First-principles data

1. amorphous HfO₂ surface with an OH density of 6.7 nm⁻², reaction O-H* + HfCp(OMe)3 → O-Hf(C5H5)(OMe)2* + MeOH (HfCp(OMe)3 = (cyclopentadienyl)trimethoxohafnium) at a full inhibitor layer of butanethiol (bound by BuSH + OH* → C4H9S* + H2O; 3.3 per nm²), 1.19 nm² cell, gas at 10 Pa: transition-state theory on optB88-vdW//r2SCAN+rVV10 (remark: not checked against measurements; a surface atom is drawn up, over an unknown barrier; an unconfirmed saddle; one patch of a glass that a learned potential made; with estimated vibrations) log10 of the net rate per site in s⁻¹, ignoring competing reactions (150 °C) -8.8, log10 of the net rate per site in s⁻¹, ignoring competing reactions (250 °C) -8.0, log10 of the net rate per site in s⁻¹, ignoring competing reactions (350 °C) -7.7